- MnFe₄Pt₃Co₄ [Pmmm]: PBEsol+SOC magnetic moment 1.8 μB per atom
- Co₈Fe₄Si₃Ge [Pm3̄m]: r²SCAN-L magnetic moment 1.5 μB per atom
- Mn₇Ni [Pmmm]: DFT-r2SCAN (remark: doubtful) magnetic moment 0.3 μB per atom
- Sc₂FeZn₄Ge₂ [I4/mmm], spins ferromagnetic: DFT-PBEsol magnetic moment 0.2 μB per atom